{"formula": "otherwise hydrogen-terminated Si(001) 2x1 surface with rebonded SB-type steps", "case": "reaction Sb(CH3)3(g) → Sb(CH3)2* + CH3* (dissociative adsorption) at two neighbouring rebonded atoms at a step's foot (bare Si and bare Si), lateral cell area of 4.73 nm²", "xc": "rev-vdW-DF2//r²SCAN+rVV10", "remark": "not checked against measurements", "adsorption energy before reaction (negative if bound) [eV]": -1.50, "reaction energy (from the separated reactants to the product) [eV]": -3.05}